First-principles data

crystal  symmetry  system  theory  result
rhombohedral CaSnF₆  R3̄  on the lattice of CdSnF6  PBE  effective mass of electrons 0.79 m₀
orthorhombic Cd₃MgS₄  Cmmm  -  PBEsol  theoretical density 5.282 g/cm³; average nearest-neighbor distance 2.661 Å; unit-cell edge length a 7.578 Å; lattice parameter b 10.72 Å; unit-cell edge length c 3.791 Å; average S-site bond length (6 nearest neighbors) 2.680 Å